C24H24FeN6O2Se2 in P-1; r2SCAN+rVV10; effective valence band density of states (300 K) 3.7e+20 cm^-3; VB1–VB2 splitting in the spin channel of the VBM 1.74 eV; energy separation between the spin-up and spin-down valence-band maxima 1.56 eV